crystal	symmetry	system	functional	remark	substitution energy [eV]
WC-type NbN	-	substitutional yttrium impurity at the niobium site, 1 in 18	PBEsol	-	1.23
VWTa₂S₈	P3m1, No. 156	substitutional phosphorus impurity at the sulfur site (site 6 of 8), 1 in 24	SevenNet-0 (machine-learned potential)	doubtful: it includes the strain energy of another functional's geometry	0.86
Al₂Sr₃Si₂	C2/m, No. 12	substitutional tin impurity at the aluminum site, 1 in 10	SevenNet-0 (machine-learned potential)	-	-0.33
Cu₄Ni₃Hf₂	C2/m, No. 12	substitutional manganese impurity at the hafnium site, 1 in 8	HSE06	doubtful: it includes the strain energy of another functional's geometry	1.00
NiCaCN	P4/nmm, No. 129	substitutional boron impurity at the nitrogen site, 1 in 8	SCAN	doubtful: it includes the strain energy of another functional's geometry	3.42
Rh5PtAl6	C2/m	Ga substituting for Al (next to 6 Al, 1 Pt and 7 Rh), 1 in 18	MACE-MPA-0 (machine-learned potential)	-	0.81
W₂Nb₄C₅	C2, No. 5	substitutional nitrogen impurity at the carbon site (site 4 of 5), 1 in 15	MACE-MPA-0 (machine-learned potential)	-	-0.64
RuB2	Pmmn	Pt substituting for Ru, 1 in 8	MACE-MPA-0 (machine-learned potential)	-	1.18